DFT results

formula; symmetry; system; theory; work function [eV]
TaW₃(011) slab; Immm; top layer W, then W and Ta; r2SCAN; 4.01
ScB₄(100) slab; P4/mbm; top layer ScB, then B; r2SCAN; 4.24
Ti7P4; C2/m; (20-1) surface, ending in half a plane of Ti over P; r2SCAN; 3.60
DyCuSi(0001) slab; P6₃/mmc; top layer Dy, then CuSi; r2SCAN; 3.36
Pr₅Sn₃(10-10) slab; P6₃/mcm; top layer Sn, then Pr; r2SCAN; 4.07
Sn₄Te₅(10-10) slab; P-3m1; top layer Te (out of SnTe₂), then SnTe (out of SnTe₂) and Sn₂Te; r2SCAN+rVV10; 4.86
Rh₆Zn₅Si(001) slab; Immm; top layer Zn, then Rh₂Zn; r2SCAN; 4.72
LaRh₃(10-11) slab; R-3m; top layer La, then Rh; r2SCAN; 2.59